Simulation summary

- Cs2IrOCl5(0 0 1) slab (#63), thickness t = 4.3 Å: DFT (LDA) net magnetization 0.2 μ_B/atom
- Cs3CrF6 (#225): vdW-DF net magnetization 0.3 μ_B/atom
- Na3Li3ZnNi2O6 (#157): DFT (LDA) net magnetization 0.3 μ_B/atom
- terbium hexaboride (#221): DFT-r2SCAN net magnetization 0.8 μ_B/atom
- double perovskite Sr2CoOsO6(1 0 0) slab (#87), thickness t = 8.2 Å: DFT-r2SCAN net magnetization 0.6 μ_B/atom
- Ti4CoZn3(1 1 0) slab (#123), thickness t = 8.5 Å: DFT-r2SCAN net magnetization 0.4 μ_B/atom
- ErSCl (#59): PBEsol+SOC net magnetization 0.9 μ_B/atom
- La2Cr2CSi2(1 0 0) slab (#139), thickness t = 7.9 Å: DFT-PBEsol net magnetization 0.3 μ_B/atom